Computed values

monoclinic hafnium dioxide (space group P21/c, no. 14), Nb_Hf–N_i, charge state 0, 3-fold coordinated O site, C1 symmetry
functional: PBEsol at r²SCAN's lattice
remark: the structure may be metastable in r2SCAN
bond length r(N–O) in the defect centre: 1.453 Å